| Formula | Space group | Case | Method | Remark | Result |
|---|---|---|---|---|---|
| Yb₂Ge(210) surface | Pnma, #62 | Ge termination above Yb | r²SCAN | - | specific surface energy 0.9 J/m^2 |
| Sr₂Zr₇O₁₆(01-12) surface | R-3, #148 | a half-occupied layer of ZrO₂ termination above O, from the bulk band edges | r²SCAN | - | electron affinity 1.9 eV |
| BiSbTe₃ | P2/m, #10 | Te on the Sb site (Te_{Sb}), in the growth limit that most favours this defect | r2SCAN+rVV10 with HSE06 band edges | further charges may be stable | defect formation energy at the valence band maximum (q = +1) 0.28 eV; defect formation energy at the valence band maximum (q = 0) 0.72 eV; defect formation energy at the valence band maximum (q = -1) 1.08 eV |
| SrYAgTe₃(001) surface | Cmcm, #63 | a half-occupied layer of SrAgTe termination above Te | r2SCAN+rVV10 | - | specific surface energy 0.6 J/m^2 |